1. SnGeO2 (space group P4/nmm): LDA computed band-gap energy 0.45 eV
2. AsIn<sub>6</sub>P<sub>5</sub> (space group P3m1): GFN1-xTB (tight binding) (remark: without LO-TO splitting) highest phonon wavenumber at q = 0 (without LO–TO splitting) 352 cm⁻¹